Calculated properties

Task: estimate the TASK on r2SCAN geometries result for 4H-SiC:Sn (P63mc, [Sn] = 3.0×10²¹ cm⁻³, 6.25% of C sites) (periodic array of neutral dopants, site beside 4 Si (hexagonal), at the undoped r2SCAN lattice, site symmetry 3m, no spin-orbit coupling) (remark: not checked against measurements; another form is close in energy, and other methods may prefer it; the doped cell is a semimetal).
Answer: ΔE_VBM (doped minus undoped, host cores aligned) -0.343 eV, spectral weight retained by the valence band edge 69 % and Sn-projected weight of the valence-band edge 0.5 %